{"compound": "GeN4SiZn2", "space_group": "Pc", "method": "HSE", "remark": "doubtful: it includes the strain energy of another functional's geometry", "energy of mixing from ZnSiN2 and ZnGeN2 in the Pna21 structure [meV/atom]": 2.159}